First-principles data

compound & space group & system & theory & remark & result \\
\hline
skippenite (Bi2Se2Te) & R-3m & sheet, 1 layer & MACE-MPA-0+D3(BJ) (machine-learned potential) & - & ΔH_f -0.28 eV/atom \\
Cu6AlSn & Pmm2 & - & PBE & - & mean Al–neighbor distance (12 nearest neighbors) 2.650 angstrom \\
monoclinic HfTiS₄ & C2/c, #15 & free-standing 2D crystal, 2 layers & r2SCAN+D3(BJ) & - & energy of cleavage 0.40 J/m² \\
W2MoGe2Si4 & Cm & Al substituting for Ge (next to 1 Mo, 5 Si and 4 W), 1 in 6 & WC & - & N(E) within ~0.4 eV of E_F 0.190 states/eV per atom \\
orthorhombic PbSiGe₂ & Pmn2₁, #31 & - & r2SCAN+SOC & doubtful: it includes the strain energy of another functional's geometry & ΔH_f 0.19 eV/atom \\
Sn₂SeS₃ & - & free-standing 2D crystal & HSE06@PBE & - & EA 5.09 eV \\
monoclinic HfTa₂C₃ & P2/m, #10 & neutral missing carbon atom (site 3 of 4), 24-atom cell, from the pure elements & SevenNet-l3i5 (machine-learned potential) & - & energy of formation 1.20 eV \\
monoclinic SnGeTe₂ & Cm, #8 & aluminum at the tin position, 1 in 9 & PET-OMAD-S (machine-learned potential) & doubtful: the cells may differ in a second way, such as a distortion that only some of them made, so their differences needn't come from the stated change & energy of substitution 0.23 eV \\
trigonal Si₃Ge₂Sn & P3m1, #156 & - & PET-OMAD-S (machine-learned potential) & - & isotropic shear modulus μ (Hill approximation) 33.93 GPa; Young's modulus (Voigt–Reuss–Hill average) 87.32 GPa; elastic stiffness coefficient c11 119.3 GPa; elastic stiffness coefficient c12 44.95 GPa; elastic stiffness coefficient c13 38.58 GPa; elastic stiffness coefficient c33 131.7 GPa \\
GeSi2 & C2/m & (100) surface, 11.7 Å film, hydrogen-capped & PBE0@PBE & - & VBM depth below vacuum 5.27 eV \\
La2RuFeSi2 & P-4m2 & - & PBE & - & N(E) within ~0.4 eV of E_F 0.791 states/eV per atom \\
hexagonal ThCo₂ & P6/mmm, #191 & - & PET-OMat-S (machine-learned potential) & - & volume 17.9 A^3/atom \\
Nb6GaGe & Pm-3 & - & PBE & - & volume 17.3 A^3/atom \\
tetragonal indium bismuthide & P4/nmm, #129 & (100) facet, 14.7 Å film & PW91 & doubtful & N(E) within ~0.2 eV of E_F 0.501 states/eV per atom \\
Bi2SSeTe & R3m & sheet, 3 layers & r²SCAN & doubtful & EA 5.70 eV \\
3C-silicon carbide & F4̄3m, #216 & (110) facet, 9.3 Å film, hydrogen-capped & PBE & - & EA 3.07 eV \\